compound; symmetry; theory; remark; result; measured
cubic Re2TaV; Fm-3m, #225; DFT (r2SCAN); -; "mean ε2 of the transitions between bands from 800 to 2500 nm 68.9; mean absorption of a small sphere in water from 700 to 1350 nm 3.5 μm² per μm³; mean absorption of a small sphere in water from 400 to 700 nm 10.1 μm² per μm³"; -
Zn2I3Cl3; C2; r2SCANh; without LO-TO splitting; highest zone-center phonon 300 cm⁻¹; -
M′-type O4SmTa; -; hybrid DFT (HSE06); 4f levels left out; calculated band gap 5.62 eV; O4SmTa (monoclinic): optical gap 3.68 eV (diffuse reflectance)
hexagonal OSSrZn; P6_3mc, #186; TASK; -; calculated excess of the least direct gap over the band gap in TASK 0.00 eV; -